Simulation summary

| Formula | Symmetry | Method | Remark | Result |
|---|---|---|---|---|
| LiAuSi2 | P-6m2 | PBEsol | doubtful: the cell is unstable against strain in DFT | c11 6.13 GPa; c12 8.65 GPa; c13 1.50 GPa; c33 306.4 GPa; c44 -8.40 GPa |
| Sc2AlTl | Fm-3m | PET-OMat-S (machine-learned potential) | - | c11 65.41 GPa; c12 70.20 GPa; c44 53.39 GPa |